DFT results

According to rev-vdW-DF2, Mo((CH₃)₃CN)2(N(CH₃)₂)2* → Mo((CH₃)₃CN)2(CH₃NCH₂)(N(CH₃)₂)* + H* on Mo(321) at an B precoverage of 16.2 nm⁻² (1.67 nm² cell) (remark: this method missed its lab check on clean surfaces' barriers; the barrier may be far too high, as the path may not begin at the reactant's lowest pose; only an estimate, as no saddle converged) has an energy of the transition state relative to the gas-phase reactant of -2.69 eV.